## Sc3Ru2NiSn3 intermetallic, (10-10) surface slab, about 13 Å thick (on the ordered crystal's own axes)
HISS+SOC results
work function: 4.02 eV

## strontium palladium phosphide Sr2Pd4P3 in I-4m2, Te_P defect (4-fold site), 1 in 15
DFT-PBEsol results
substitution energy: 0.68 eV

## VRh6Ga intermetallic in P4/mmm, neutral Vac_Rh defect (next to 8 Rh and 4 V), 32-atom cell
DFT-PBEsol results
density of states within about 0.4 eV of the Fermi level: 0.941 states/eV per atom

## Al5InP4Sb2 in P1, Te_P defect (site 2 of 4), 1 in 12
TM results
remark: doubtful: it includes the strain energy of another functional's geometry
substitution energy: 1.04 eV

## potassium barium bismuth oxide KBa2BiO5 in Immm, N_O defect (next to 1 Bi), 1 in 20
r2SCAN+D3(BJ)-ATM results
substitution energy: 4.85 eV

## tantalum molybdenum selenide TaMoSe4 in Cm
r2SCAN+D3(BJ) results
volume: 21.2 Å³/atom

## GeRhTe3 in R-3
MACE-MPA-0 (machine-learned potential) results
remark: doubtful: it includes the strain energy of another functional's geometry
formation energy: -0.26 eV/atom

## IrSn4 intermetallic in P4/nbm, (1 0 0) facet, 9.5 Å film
DFT (LDA) results
remark: doubtful: it includes the strain energy of another functional's geometry
surface energy: 1.19 J/m2